Compound  System  Method  Remark  Result
gas-phase reaction Al(CH3CH(CH2)CH3)2(CH3) → Al(CH3CH(CH2)CH3)(CH3) + CH3CH(CH2)CH3  -  ωB97M-V//PBE0-D3(BJ)  not checked against measurements  298 K enthalpy of reaction 340.4 kJ/mol
the gas-phase reaction SiH2I2 + H2O → SiH2I(OH) + HI  -  PBE0-D3(BJ)  -  molar enthalpy of reaction, Δ_rH_m, at 298 K -8.3 kJ/mol; ΔS_rxn at 298 K and 1 bar 8 J/(mol K)
the gas-phase reaction Cu(hfac)(cod) → Cu(hfac) + cod  cod: 1,5-cyclooctadiene, hfac: hexafluoroacetylacetonate  RPBE//PBE0-D3(BJ)  not checked against measurements  298 K enthalpy of reaction 138.2 kJ/mol
the gas-phase reaction WHF3 → WF2 + HF  -  ωB97M(2)//PBE0-D3(BJ)  not checked against measurements; spin-orbit coupling is treated only roughly; a ground state's spin is unsure  molar enthalpy of reaction, Δ_rH_m, at 298 K 233.3 kJ/mol
gas-phase reaction WCl5 + HF → WFCl4 + HCl  -  PBE0-D3(BJ)  spin-orbit coupling is treated only roughly  molar enthalpy of reaction, Δ_rH_m, at 298 K -9.5 kJ/mol; ΔS_rxn at 298 K and 1 bar 10 J/(mol K)
gas-phase reaction Al(CH3CH(CH3)O)(CH3)2 + Si(OH)(NH2)3 → Al(CH3CH(CH3)O)(OSi(NH2)3)(CH3) + CH4  second reactant: a molecular model of a silanol on nitride; surface modeled: silicon nitride  ωB97M-V//ωB97X-D3(BJ)  not checked against measurements; the new group bends back onto the metal, which a surface may not allow  H(products) − H(reactants) at 298 K -204.6 kJ/mol; Gibbs free energy of reaction at 100 °C and 1 bar -174.3 kJ/mol; Gibbs free energy of reaction at 200 °C and 1 bar -165.8 kJ/mol; Gibbs free energy of reaction at 300 °C and 1 bar -157.1 kJ/mol; Gibbs free energy of reaction at 400 °C and 1 bar -148.3 kJ/mol
gas-phase ligand-exchange reaction IrF₆ + Si₂H₆ → IrHF₅ + SiH₃SiH₂F  -  ωB97M-V//ωB97X-D3(BJ)  not checked against measurements; strong spin-orbit coupling is left out  H(products) − H(reactants) at 298 K -133.3 kJ/mol; Gibbs free energy of reaction at 100 °C and 1 bar -151.1 kJ/mol; Gibbs free energy of reaction at 200 °C and 1 bar -155.3 kJ/mol; Gibbs free energy of reaction at 300 °C and 1 bar -159.3 kJ/mol; Gibbs free energy of reaction at 400 °C and 1 bar -163.2 kJ/mol
gas-phase protolysis CoCp(CO)2 + HCOOH → Co(HCOO)(CO)2 + CpH  -  PBE0-D3(BJ)//ωB97X-D3(BJ)  the same calculation in ωB97M-V missed its lab check on transition metals' reaction enthalpies  H(products) − H(reactants) at 298 K 64.4 kJ/mol
gas-phase reaction TeH(NMe2) → Te + HNMe2  -  CCSD(T)//PBE0-D3(BJ)  not checked against measurements; spin-orbit coupling is treated only roughly  molar enthalpy of reaction, Δ_rH_m, at 298 K 55.0 kJ/mol
gas-phase reaction RuCp2 + Si(CH3)(OSiH3)3 → Ru(CH3)Cp + Si(OSiH3)3(cyclo[CHCHCHCHCH])  second reactant: a molecular model of a methyl; surface modeled: a low-k organosilicate  r2SCAN-D4//ωB97X-D3(BJ)  not checked against measurements  H(products) − H(reactants) at 298 K 356.5 kJ/mol
gas-phase reaction CH3CH(CH3)CH3 → CH3CHCH3 + CH3  -  PBE0-D3(BJ)  -  298 K enthalpy of reaction 353.7 kJ/mol; ΔS_rxn (298 K, 1 bar) 189 J/(mol K)
gas-phase reaction SiF2I2 → SiF2I + I  -  CCSD(T)//PBE0-D3(BJ)  -  298 K enthalpy of reaction 308.7 kJ/mol
gas-phase ligand exchange Rh(C2H4)2(acac) + BH3 → RhH(C2H4)2 + BH2OC(CH3)(CHC(CH3)(O))  acac: acetylacetonate  r2SCAN-D4//ωB97X-D3(BJ)  not checked against measurements  H(products) − H(reactants) at 298 K -41.1 kJ/mol
the gas-phase reaction TiCl4 + NH3 → TiCl3(NH2) + HCl  -  ωB97M(2)//PBE0-D3(BJ)  not checked against measurements  molar enthalpy of reaction, Δ_rH_m, at 298 K 63.1 kJ/mol
gas-phase insertion reaction of SiCl₂ with WO₂Cl₂ giving WO₂(SiCl₃)Cl  -  r2SCAN-D4//ωB97X-D3(BJ)  the same calculation in ωB97M-V missed its lab check on transition metals' reaction enthalpies  H(products) − H(reactants) at 298 K -116.0 kJ/mol
the gas-phase reaction InMe2(vinyl) → InHMe2 + C2H2  -  PBE0-D3(BJ)  not checked against measurements  molar enthalpy of reaction, Δ_rH_m, at 298 K 176.1 kJ/mol; ΔS_rxn at 298 K and 1 bar 133 J/(mol K)
gas-phase reaction Pt(CH3)2(CO)2 → Pt(CH3)2(CO) + CO  -  optB88-vdW//PBE0-D3(BJ)  not checked against measurements  298 K enthalpy of reaction 138.3 kJ/mol
gas-phase reaction Nb(OMe)5 + NH3 → Nb(NH2)(OMe)4 + MeOH  -  r2SCAN-D4//PBE0-D3(BJ)  not checked against measurements  molar enthalpy of reaction, Δ_rH_m, at 298 K 51.2 kJ/mol
gas-phase reaction Sr(OiPr)2 → SrH(OiPr) + Me2CO  -  r2SCAN-D4//PBE0-D3(BJ)  not checked against measurements  molar enthalpy of reaction, Δ_rH_m, at 298 K 211.0 kJ/mol
gas-phase reaction AlH2(N(CH3)2) → AlH3 + CH3NCH2  -  r2SCAN+rVV10//PBE0-D3(BJ)  the same calculation in ωB97M-V missed its lab check  298 K enthalpy of reaction 201.0 kJ/mol
gas-phase reaction TiCl3(OiPr) → TiCl3(OH) + propene  -  ωB97M(2)//PBE0-D3(BJ)  not checked against measurements  molar enthalpy of reaction, Δ_rH_m, at 298 K 97.5 kJ/mol
protolysis reaction TiBr₄(g) + HN(CH₃)₂(g) → Ti(N(CH₃)₂)Br₃(g) + HBr(g)  -  ωB97M-V//ωB97X-D3(BJ)  this method missed its lab check on transition metals' reaction enthalpies  H(products) − H(reactants) at 298 K 21.3 kJ/mol; Gibbs free energy of reaction at 100 °C and 1 bar 21.8 kJ/mol; Gibbs free energy of reaction at 200 °C and 1 bar 21.9 kJ/mol; Gibbs free energy of reaction at 300 °C and 1 bar 21.9 kJ/mol; Gibbs free energy of reaction at 400 °C and 1 bar 21.8 kJ/mol
gas-phase abstraction Ru(C2H5)Cp(CO)2 + Cl → Ru(C2H4)Cp(CO)2 + HCl  -  PBE0-D3(BJ)//ωB97X-D3(BJ)  the same calculation in ωB97M-V missed its lab check on transition metals' reaction enthalpies  H(products) − H(reactants) at 298 K -55.3 kJ/mol
gas-phase reaction As(OiPr)3 → As(OH)(OiPr)2 + propene  -  ωB97M-V//PBE0-D3(BJ)  not checked against measurements  molar enthalpy of reaction, Δ_rH_m, at 298 K 60.7 kJ/mol; reaction Gibbs free energy at 298 K and 1 bar 5 kJ/mol; reaction Gibbs free energy at 500 K and 1 bar -35 kJ/mol; reaction Gibbs free energy at 700 K and 1 bar -75 kJ/mol